DFT results

Crystal	System	Theory	Remark	Mean initial-state O 1s binding-energy shift (relative to the same atoms without the defect) [eV]
InGaZnO4 (amorphous)	13 non-hydroxyl O atoms (those within 4 Å of the defect) at interstitial H (charge +1; as a hydroxyl; nearest metals Zn at 2.3 Å, Zn at 2.3 Å, Zn at 2.5 Å, In at 2.6 Å and Ga at 2.9 Å)	r²SCAN	not checked against measurements; a learned potential made the glass; without the cell's charged background, about 0.2 eV higher per unit of positive charge	0.13